Simulation summary

[DFT (r2SCAN)] amorphous-phase Ga2O3, Ga atom (bonded to 4 O; 3.40 Å from the defect) at an O vacancy holding one H (charge +1; as H on metal; the missing O was bonded to 3 Ga; nearest metals Ga at 1.9 Å, Ga at 2.2 Å, Ga at 2.6 Å, Ga at 2.7 Å and Ga at 2.9 Å) (remark: not checked against measurements; a learned potential made the glass; without the cell's charged background, about 0.2 eV higher per unit of positive charge; with the core hole its sign may differ): initial-state ΔBE(Ga 1s) vs. the Ga mean in the defect-free film = 0.18 eV, Ga 1s binding energy shift without final-state effects, relative to the same atom in the absence of the defect = 0.07 eV